Relaxed structures from a DFT study of amorphous Ru65Mo35; melt-quenched

They can include metastable forms, forms that only their symmetry keeps from distorting, and reference structures, such as a clean host or a free molecule. Many lattices were held, and may come from another functional. Learned potentials proposed many of the starting structures, and made any amorphous part.

A cell of the glass (49 Mo and 91 Ru atoms), relaxed in PBEsol with its volume free:
140
Lattice="12.6202 0 0 0 12.6202 0 0 0 12.6202" pbc="T T T"
Ru 8.848 7.797 0.054
Ru 4.288 9.077 0.141
Ru 0.019 8.072 0.495
Ru 2.471 7.37 0.715
Ru 4.512 3.074 0.904
Ru 6.561 11.64 0.855
Ru 1.66 2.68 0.995
Ru 11.757 1.971 1.087
Ru 1.275 12.454 1.106
Ru 0.796 5.367 1.194
Ru 1.722 9.972 1.242
Ru 10.675 4.217 1.322
Mo 11.19 10.191 1.277
Mo 3.957 11.484 1.275
Ru 6.714 7.194 1.581
Ru 9.026 2.088 1.661
Mo 6.784 4.45 1.688
Ru 8.333 9.521 1.935
Ru 4.415 5.974 2.012
Mo 6.484 1.55 2.059
Ru 10.456 7.967 2.118
Mo 8.978 5.868 2.349
Ru 5.702 9.639 2.28
Ru 10.879 12.566 2.283
Ru 3.454 1.379 2.486
Mo 8.384 12.189 2.544
Mo 3.377 8.736 2.792
Mo 2.796 3.989 2.9
Ru 0.212 3.532 3.015
Ru 0.39 8.473 3.01
Mo 0.574 1.043 3.144
Mo 12.024 6.073 3.071
Ru 2.118 6.52 3.186
Ru 0.215 11.024 3.201
Ru 5.733 12.018 3.307
Mo 2.904 11.685 3.493
Ru 5.242 3.158 3.613
Ru 7.992 3.389 3.702
Ru 10.074 10.408 3.675
Ru 8.046 7.801 3.794
Ru 10.39 4.177 3.876
Ru 6.56 5.574 3.925
Mo 9.869 1.573 4.026
Ru 5.355 7.689 4.007
Ru 7.482 10.324 4.245
Ru 4.007 5.569 4.571
Mo 10.501 7.732 4.695
Ru 1.983 9.732 4.706
Ru 4.731 10.04 4.726
Mo 6.928 1.284 4.821
Ru 2.015 2.235 4.763
Ru 4.296 0.836 4.888
Mo 11.424 12.381 4.974
Ru 1.237 4.838 5.075
Ru 12.042 9.629 5.189
Mo 12.019 2.766 5.31
Mo 8.597 5.69 5.388
Mo 0.98 7.355 5.372
Ru 1.332 12.266 5.433
Ru 8.776 12.251 5.392
Ru 11.416 5.591 5.698
Ru 3.486 7.863 5.8
Mo 4.016 3.458 5.921
Ru 6.612 3.735 5.857
Mo 6.937 8.468 5.951
Ru 9.481 9.758 6.11
Ru 6.193 11.66 6.114
Mo 9.191 3.323 6.209
Mo 5.636 6.232 6.529
Mo 3.5 11.281 6.59
Ru 2.807 1.152 7.043
Ru 2.997 5.52 7.021
Mo 10.262 1.156 7.12
Ru 1.377 3.351 7.145
Ru 1.501 9.401 7.144
Ru 0.074 1.085 7.176
Mo 5.278 1.274 7.237
Ru 8.924 7.537 7.207
Mo 11.805 8 7.236
Mo 11.933 11.017 7.214
Ru 5.14 9.506 7.382
Ru 0.48 5.71 7.61
Ru 11.517 3.499 7.731
Mo 7.679 0.382 7.774
Ru 7.653 5.254 7.87
Mo 10.229 5.552 7.923
Ru 7.606 10.061 8.026
Ru 9.664 11.498 8.124
Ru 1.58 11.819 8.171
Ru 6.156 3.276 8.315
Ru 4.098 7.491 8.377
Ru 3.589 3.279 8.534
Ru 6.795 7.591 8.569
Ru 5.438 11.659 8.732
Ru 9.008 2.94 8.839
Ru 10.265 9.035 8.752
Mo 1.63 7.606 8.927
Ru 3.169 9.982 9.101
Ru 1.474 1.659 9.249
Mo 5.313 5.48 9.376
Ru 0.108 9.805 9.473
Mo 11.983 12.472 9.454
Ru 0.436 4.215 9.633
Ru 2.717 5.381 9.647
Mo 3.895 0.832 9.659
Mo 11.358 2.239 9.947
Mo 8.956 6.829 9.933
Mo 11.806 6.895 9.879
Ru 9.275 0.653 9.966
Ru 6.789 1.488 9.973
Ru 5.494 9.21 10.078
Mo 7.626 4.35 10.333
Ru 10.411 4.729 10.35
Ru 8.281 9.267 10.446
Ru 10.35 10.917 10.468
Mo 7.131 11.528 10.585
Ru 1.923 11.823 10.633
Mo 4.905 3.238 10.837
Ru 3.839 7.188 11.021
Mo 2.338 3.119 11.052
Mo 6.65 7.124 11.186
Ru 10.796 8.655 11.33
Mo 4.265 11.111 11.295
Ru 1.045 6.398 11.36
Mo 1.953 9.076 11.364
Mo 0.476 1.177 11.688
Ru 9.723 2.747 11.881
Mo 12.605 10.837 11.929
Mo 12.365 3.914 11.987
Mo 5.505 0.829 12.131
Mo 10.669 0.172 12.233
Ru 8.155 0.684 12.228
Ru 5.545 5.271 12.221
Ru 3.107 0.952 12.34
Ru 7.11 2.966 12.381
Ru 8.654 5.274 12.434
Mo 3.058 5.023 12.539
Ru 11.15 6.217 12.515
Ru 6.741 9.312 12.496
Ru 8.958 10.785 12.527

A cell of the glass (49 Mo and 91 Ru atoms), relaxed in PBEsol with its volume free:
140
Lattice="12.6101 0 0 0 12.6101 0 0 0 12.6101" pbc="T T T"
Ru 7.592 0.804 0.226
Mo 8.204 8.777 0.218
Mo 5.932 4.688 0.45
Mo 11.229 5.348 0.582
Mo 1.639 6.11 0.634
Ru 2.782 0.894 0.741
Ru 11.898 2.575 0.741
Ru 10.499 7.831 0.733
Mo 10.648 10.378 0.728
Ru 10.205 0.403 0.783
Mo 9.346 2.97 0.912
Ru 2.857 8.466 1.125
Mo 6.389 10.777 1.052
Mo 1.81 3.302 1.215
Ru 6.536 7.089 1.213
Ru 1.589 11.032 1.442
Ru 5.238 0.473 1.481
Mo 6.845 2.606 1.779
Ru 4.236 3.018 1.828
Mo 0.221 8.848 1.771
Mo 4.236 6.116 2.087
Mo 0.685 1.006 2.234
Ru 8.824 11.113 2.193
Ru 7.8 4.819 2.362
Ru 0.287 4.585 2.506
Mo 9.002 6.934 2.536
Ru 4.94 8.692 2.527
Mo 3.868 11.141 2.498
Ru 11.755 11.624 2.615
Ru 8.346 0.856 2.753
Ru 10.357 4.432 2.775
Ru 7.426 9.021 2.802
Ru 10.728 1.631 3.009
Ru 1.65 6.89 3.011
Mo 11.677 6.809 3.113
Ru 10.352 9.177 3.208
Ru 3.281 1.05 3.282
Ru 6.384 11.521 3.544
Ru 5.639 4.21 3.638
Ru 2.454 9.247 3.584
Mo 2.99 4.725 3.669
Ru 6.279 6.743 3.729
Ru 5.819 1.495 3.874
Ru 1.539 2.729 3.963
Ru 1.614 11.738 3.988
Ru 8.791 2.969 4.29
Mo 12.609 9.665 4.263
Ru 3.84 7.212 4.447
Ru 10.282 12.007 4.611
Ru 11.607 3.305 4.662
Mo 8.436 10.356 4.697
Mo 12.495 0.965 4.839
Ru 0.594 5.272 4.909
Ru 8.881 7.717 4.936
Ru 4.735 9.655 4.862
Ru 7.801 5.238 4.973
Mo 4.283 12.147 4.955
Ru 3.907 2.804 5.079
Ru 7.796 0.485 5.203
Ru 10.364 5.337 5.439
Ru 11.486 7.561 5.444
Mo 1.616 7.636 5.565
Ru 6.593 3.041 5.812
Mo 6.505 8.142 5.863
Mo 5.283 5.42 6.03
Ru 2.328 10.205 5.995
Mo 10.1 1.457 6.101
Ru 10.607 9.761 6.096
Ru 12.565 11.412 6.14
Ru 2.243 0.648 6.198
Ru 6.583 10.906 6.253
Mo 2.673 5.313 6.366
Ru 1.216 3.067 6.452
Ru 5.542 0.831 6.693
Ru 8.814 3.774 6.782
Mo 4.126 7.816 7.03
Ru 9.044 11.714 7.065
Ru 11.451 3.569 7.231
Ru 12.427 6.045 7.239
Mo 8.447 6.469 7.252
Mo 0.259 9.009 7.256
Ru 8.421 9.122 7.267
Ru 12.344 1.032 7.406
Mo 4.269 10.91 7.378
Mo 3.983 2.912 7.452
Mo 7.872 1.367 7.636
Mo 6.555 4.026 8.151
Mo 1.494 11.757 8.202
Ru 1.968 7.057 8.299
Ru 10.672 8.03 8.27
Ru 6.047 9.302 8.267
Ru 6.223 6.621 8.427
Ru 10.277 5.357 8.454
Ru 11.395 10.765 8.517
Ru 1.819 1.787 8.616
Ru 3.97 5.277 8.61
Ru 3.962 0.469 8.659
Mo 2.572 9.441 8.684
Ru 6.522 11.857 8.714
Ru 10.322 0.581 8.838
Mo 1.413 4.332 8.847
Mo 9.243 2.958 9.123
Mo 8.854 10.798 9.386
Mo 5.965 1.924 9.508
Ru 12.005 2.721 9.543
Ru 8.305 8.037 9.54
Mo 12.315 6.168 9.734
Ru 0.287 8.791 9.748
Mo 4.418 7.776 9.845
Ru 0.05 0.253 9.904
Ru 8.137 5.279 9.927
Ru 4.43 10.537 10.041
Ru 3.571 3.02 10.069
Ru 8.154 0.679 10.313
Ru 5.608 4.61 10.554
Ru 2.292 6.087 10.617
Mo 10.529 9.223 10.66
Ru 6.762 9.696 10.687
Ru 1.826 11.004 10.683
Ru 10.057 6.839 10.903
Mo 3.25 0.464 10.955
Ru 10.429 4.267 11.008
Ru 10.767 11.715 11.063
Mo 6.663 6.937 11.189
Ru 10.385 1.729 11.276
Mo 1.326 2.215 11.285
Mo 5.874 12.378 11.265
Mo 7.698 3.099 11.439
Mo 2.481 8.625 11.368
Ru 0.429 4.452 11.567
Ru 0.039 7.358 11.968
Ru 0.08 9.97 12.05
Ru 8.444 11.171 11.976
Ru 5.209 2.183 12.067
Ru 3.349 4.192 12.189
Ru 4.227 6.571 12.228
Ru 5.186 8.934 12.439
Mo 0.244 0.041 12.469
Mo 8.557 5.616 12.572
Ru 3.744 11.034 12.562

A cell of the glass (49 Mo and 91 Ru atoms), relaxed in PBEsol with its volume free:
140
Lattice="12.6079 0 0 0 12.6079 0 0 0 12.6079" pbc="T T T"
Ru 6.999 0.898 0.044
Ru 4.371 0.793 0.122
Ru 9.203 7.8 0.164
Ru 5.622 10.881 0.337
Ru 1.547 0.546 0.506
Ru 11.381 4.049 0.564
Mo 8.996 5.229 0.588
Ru 5.619 8.293 0.587
Ru 3.155 9.238 0.599
Ru 9.768 0.355 0.722
Mo 0.719 10.339 0.906
Mo 5.548 5.255 1.05
Mo 1.418 7.443 1.248
Mo 2.761 4.971 1.304
Mo 7.672 9.472 1.352
Ru 11.327 6.608 1.484
Mo 10.417 10.263 1.595
Ru 2.999 2.343 1.72
Ru 5.553 2.58 1.676
Mo 3.097 11.565 1.703
Ru 7.763 11.832 1.914
Ru 7.319 6.929 1.954
Mo 12.171 12.434 1.967
Mo 8.064 2.052 2.113
Ru 0.501 2.423 2.282
Ru 5.412 12.576 2.335
Ru 10.586 2.288 2.355
Ru 4.175 7.008 2.38
Ru 7.628 4.447 2.557
Mo 0.39 4.967 2.554
Mo 4.929 9.734 2.622
Ru 10.13 4.725 2.831
Ru 12.133 8.718 2.762
Mo 9.554 7.878 2.865
Ru 2.474 8.881 3.196
Ru 4.151 4.227 3.277
Mo 9.8 12.558 3.263
Ru 1.906 0.585 3.386
Ru 1.07 10.772 3.556
Ru 8.87 10.165 3.746
Ru 1.976 6.368 3.832
Mo 4.481 1.537 3.93
Ru 6.654 8.401 3.878
Ru 6.013 5.839 3.993
Ru 7.356 0.726 4.091
Ru 6.482 11.042 4.133
Ru 6.425 3.1 4.221
Mo 2.052 3.156 4.204
Ru 11.566 6.371 4.238
Ru 12.041 0.899 4.317
Ru 11.781 3.377 4.369
Ru 8.646 6.235 4.41
Ru 11.338 10.837 4.443
Mo 3.696 11.322 4.415
Ru 9.093 2.893 4.494
Mo 4.211 7.984 4.821
Ru 0.623 8.44 5.019
Mo 10.569 8.551 5.302
Mo 3.795 5.325 5.47
Ru 9.444 0.244 5.578
Mo 0.694 5.022 5.746
Mo 1.249 11.948 5.777
Ru 2.962 1.15 5.865
Ru 8.087 8.851 5.855
Ru 5.505 0.235 5.957
Ru 10.339 4.802 6.057
Ru 5.276 10.021 6.075
Mo 6.34 6.876 6.197
Ru 0.573 2.228 6.289
Ru 5.164 3.155 6.286
Ru 7.559 4.45 6.25
Ru 10.616 2.267 6.432
Ru 2.561 9.564 6.357
Mo 7.603 1.833 6.463
Mo 2.289 6.97 6.666
Mo 7.504 11.321 6.679
Ru 9.943 10.737 6.804
Ru 2.719 3.462 6.866
Mo 9.042 6.735 6.93
Ru 11.921 6.928 6.917
Ru 12.367 9.792 6.949
Ru 11.747 12.494 6.868
Mo 3.675 11.633 7.373
Ru 4.545 8.068 7.533
Mo 4.769 5.382 7.908
Mo 12.149 3.982 7.982
Mo 4.397 1.566 8.081
Ru 9.335 0.574 8.207
Mo 9.132 3.46 8.171
Ru 7.383 8.571 8.234
Ru 1.833 5.183 8.342
Ru 10.06 8.704 8.251
Ru 1.794 1.128 8.379
Ru 6.612 0.33 8.517
Ru 7.326 5.752 8.545
Mo 1.17 11.306 8.524
Ru 6.518 3.243 8.556
Mo 0.96 8.235 8.557
Ru 11.731 1.615 8.747
Mo 5.673 10.184 8.746
Ru 10.378 5.645 8.828
Ru 2.976 9.698 9.122
Mo 8.438 10.848 9.19
Mo 11.212 11.195 9.168
Mo 3.437 3.493 9.468
Ru 3.177 7.044 9.458
Ru 4.053 12.134 9.749
Ru 5.632 7.452 9.802
Ru 0.109 5.753 9.899
Mo 8.69 7.27 10.028
Ru 11.621 7.992 10.007
Ru 0.843 2.96 10.076
Mo 8.087 1.791 10.162
Ru 5.446 1.782 10.548
Mo 10.917 3.548 10.539
Mo 5.482 4.8 10.512
Ru 0.48 0.24 10.599
Ru 8.499 4.566 10.59
Ru 10.284 0.613 10.682
Ru 0.584 10.089 10.707
Mo 6.354 11.881 10.773
Ru 2.713 1.407 10.891
Mo 9.832 9.543 11.034
Ru 2.533 5.126 11.112
Mo 4.526 9.493 11.056
Ru 7.196 9.172 11.205
Ru 1.665 7.876 11.308
Ru 10.679 6.009 11.438
Ru 2.604 11.345 11.587
Mo 7.002 6.497 11.835
Ru 8.544 11.39 11.948
Mo 3.971 6.824 12.043
Ru 11.361 11.303 11.993
Ru 4.059 3.291 12.191
Mo 6.85 3.461 12.241
Mo 11.864 1.646 12.419
Ru 9.315 2.63 12.398
Ru 0.471 5.681 12.351
Ru 11.82 8.535 12.482
Ru 1.363 3.246 12.56
